First-principles data

When ZrCr2/c-BN (110) is calculated with r2SCAN, the interface energy is 2.88 J/m².
We ran r2SCAN on RhSn2 on CdS(0001) and found that its interface energy is 0.82 J/m².
When Mo2B on Ge(110) is calculated with r2SCAN, the interface energy is 1.52 J/m².
We ran r2SCAN on Y2Au/boron arsenide (001) and found that its interface energy is -0.60 J/m².
We ran r2SCAN on diplatinum silicide/silicon (111), with interfacial Pd and found that its interface energy is 0.14 J/m².
When TiRh3 on ZnO(10-10) is calculated with r2SCAN, the interface energy is -0.33 J/m².
We ran r2SCAN on yttrium dicarbide/InGaP2 (001) and found that its interface energy is -0.17 J/m².
We ran r2SCAN on tungsten digermanide/silicon (001) and found that its interface energy is 1.14 J/m².